BAs (F-43m, #216), [100] tensile test at a constant confining pressure of 8 GPa, other stresses relaxed, stress and strain measured from the hydrostatically compressed state; r2SCAN; lateral strain in the [010] direction at 1% elongation: -0.2 %; lateral strain in the [010] direction at 2.5% elongation: -0.5 %; lateral strain in the [010] direction at 5% elongation: -0.9 %; lateral strain in the [010] direction at 7.5% elongation: -1.3 %; lateral strain in the [010] direction at 10% elongation: -1.6 %; lateral strain in the [010] direction at 12.5% elongation: -1.8 %
fully OH-passivated Si(111) (one group on each first-layer atom), band of the antisymmetric Mo-O stretch of O bonded to Mo (mixed with the bend of OH bonded to Si; one mode per cell) at the reacting site after the step O-H* + MoO2Cl2 → O-MoO2Cl* + HCl, computational cell 1.2 nm² in area; r²SCAN+rVV10 (remark: an idealized termination; the product may have lower forms); harmonic wavenumber: 951 cm⁻¹
Ge₄Se₃S (P-1, #2), Pᵢ center, chemically ordered alloy; DD-RSH-CAM; closest phosphorus–sulfur distance, charge state +3: 2.07 Å; closest phosphorus–sulfur distance, charge state +1: 2.07 Å; closest phosphorus–sulfur distance, charge state 0: 2.04 Å; closest phosphorus–sulfur distance, charge state -1: 2.05 Å
the reaction Al(CH2CHCH2)(C2H5)* → Al(C2H5)* + CH2CHCH2* on Al-terminated NiAl(100); harmonic transition-state theory on RPBE//rev-vdW-DF2; decadic logarithm of the forward rate coefficient in s⁻¹ at 200 °C: 11.5; decadic logarithm of the forward rate coefficient in s⁻¹ at 300 °C: 11.7; decadic logarithm of the forward rate coefficient in s⁻¹ at 400 °C: 11.8; base-10 logarithm of the per-site reverse rate constant in s⁻¹ at 300 °C and unit coverages: 3.6
non-crystalline In-Zn oxide of metal composition In:Zn = 1:3, O atom (of a hydroxyl; neighbours Zn at 2.02 Å (which has 4 O), Zn at 2.06 Å (4 O), In at 2.20 Å (5 O); H at 0.990 Å; 0.99 Å from the defect) at interstitial H (charge +1; as a hydroxyl; nearest metals Zn at 2.4 Å, Zn at 2.4 Å, Zn at 2.6 Å, Zn at 2.6 Å and In at 2.6 Å); LAK ΔSCF on r²SCAN geometries (remark: a learned potential made the glass; without the cell's charged background, about 0.2 eV higher per unit of positive charge); O 1s XPS binding energy shift vs. the mean over O atoms in the defect-free film: 2.00 eV
protolysis of Rh(MeCp)(C6H8) with CH₃CH₂OH in the gas phase, yielding Rh(CH₃CH₂O)(C6H8) + MeCpH, MeCpH: 1-methylcyclopentadiene, chd: 1,3-cyclohexadiene; ωB97X-D3(BJ); r(Rh–O) for the bond formed in the first product: 1.89 Å; Rh-O Mayer BO (bond formed, product 1): 0.70; Hirshfeld charge of Rh in the first product: 0.36 e; length of the new hydrogen–carbon bond in the second reaction product: 1.11 Å; MBO of the newly formed H–C bond in product 2: 0.92
gaseous Sn(NEtMe)3, name: tris(ethylmethylamido)tin; binary-encounter-Bethe (BEB) theory on G0W0 levels//ωB97X-D3(BJ) (remark: not checked against measurements); total electron ionization cross section at 50 eV: 38.5 Å²; total electron ionization cross section at 70 eV: 40.2 Å²; total electron ionization cross section at 100 eV: 38.6 Å²; total electron ionization cross section at 200 eV: 30.1 Å²; total electron ionization cross section at 500 eV: 17.4 Å²; total electron ionization cross section at 1000 eV: 10.5 Å²
the reaction CH2OH* → CHOH* + H* on Al-terminated Ni2Al3(10-11); harmonic transition-state theory on RPBE//rev-vdW-DF2; decadic logarithm of the forward rate coefficient in s⁻¹ at 200 °C: -1.3; decadic logarithm of the forward rate coefficient in s⁻¹ at 300 °C: 1.3; decadic logarithm of the forward rate coefficient in s⁻¹ at 400 °C: 3.1; base-10 logarithm of the per-site reverse rate constant in s⁻¹ at 300 °C and unit coverages: 4.2
amorphous Ru50Ta50, melt-quenched, atoms at rest; LDA + Kubo-Greenwood on PBEsol geometries (remark: the same calculation in r2SCAN missed its lab check on glasses; a learned potential made the glass); resistivity at 0 K: 139 μΩ·cm
a C dangling bond (backed by three C, a C on a Si site of the top layer) with added CH3 near the interface of SiO2 on the polar faces of 4H-SiC (model 4), 1.1 Å into the 4H-SiC from interface 1, the Si face, (0001), of 4H-SiC against SiO2; HSE06 (remark: one site in one model; its depth differs with its charge); total spin magnetic moment (q = 0): 0.00 μ_B
Zr adatom on a free-standing 1T-HfSe₂ monolayer containing a single top-layer Se vacancy, initial adsorption site, atom arriving from below; r²SCAN+rVV10; QTAIM charge of Zr: 1.06 e; Hirshfeld magnetic moment of Zr: 0.00 μ_B; total magnetic moment: 0.0 μ_B; nearest-neighbour Zr–Se distance: 2.53 Å; nearest-neighbour Zr–Hf distance: 3.11 Å
hafnon (HfSiO₄), Sn_Hf center, charge +1, spin 1/2, about C1 symmetry, nucleus: Sn with 7 O at 2.04 to 2.22 Å, part of the defect, 2.81 Å from the atom with the most spin; PBEsol on HSE06 geometries (remark: the isotropic part lacks core polarization); ¹¹⁹Sn isotropic hyperfine parameter: 21.8 MHz; ¹¹⁹Sn dipolar hyperfine coupling T (A∥ = a_iso + 2T): 1.29 MHz